## 2H-MoS2 (P63/mmc), Zn substituting for Mo, 1 in 18
HSE06+D3(BJ) results
calculated energy of the lowest unoccupied state relative to the highest occupied state: 0.000 eV
total magnetic moment per cell: 2 μ_B
largest local spin magnetic moment μ$_{spin}$: 0.237 μ_B